Computed values

formula	space group	case	theory	result
WMo2S6	-	neutral W-on-Mo antisite in a sheet, 36-atom cell	DFT (PBEsol)	E_vac − E_CBM 4.14 eV
paraelectric antimony sulfide iodide	Pnma, orthorhombic	substitutional Se impurity at the I site, 1 out of 8	r2SCAN+D3(BJ)	substitutional energy 1.64 eV